Calculated properties

| formula | system | functional | electronic DOS in a window of about ±0.4 eV centered on the Fermi energy [states/eV per atom] | electron spin polarization in an energy window around E_F [%] | largest single-site spin moment (m_max) [μB] |
|---|---|---|---|---|---|
| L12 VPt3 | Y_V, 1-in-8 replacement | GGA-PBEsol | 0.955 | 63.16 | 1.448 |